Calculated properties

When N33 Sc24 Ti8 in Fmm2 (no spin) is calculated with r2SCAN meta-GGA, the volume is 10.8 Å³ per atom.

We ran r²SCAN+rVV10 on I1 S1 Zr1 in Cmcm and found that its volume is 30.1 Å³ per atom.

We ran r²SCAN+rVV10 on AlSiCN in P3m1 and found that its volume is 10.3 Å³ per atom.

We ran r2SCAN meta-GGA on Na1 Nb1 O5 Rb1 Sm1 in P4/nmm and found that its volume is 15.1 Å³ per atom.

We ran r2SCAN meta-GGA on Rh1 Sc2 Sn6 in Cmmm and found that its volume is 22.9 Å³ per atom.

When Cu2CdGeTe3S in Cm is calculated with r²SCAN+rVV10, the volume is 25.8 Å³ per atom.

We ran r2SCAN meta-GGA on Bi3 Cu1 La5 in P6$_3$/mcm and found that its volume is 31.7 Å³ per atom.

When Bi3 In1 S6 in P2$_1$/m is calculated with r²SCAN+rVV10, the volume is 24.5 Å³ per atom.